Calculated properties

1. gaseous Hf(NMe2)3(NSi2H6), name: tris(dimethylamido)(disilylamido)hafnium: ωB97X-D3(BJ) smallest hafnium–nitrogen internuclear separation (central atom to ligand) 2.032 angstrom, max. central atom-ligand distance d(Hf-N) 2.093 angstrom, N-Hf-N bond angle (min.) 105 deg, largest nitrogen–hafnium–nitrogen bond angle 114 deg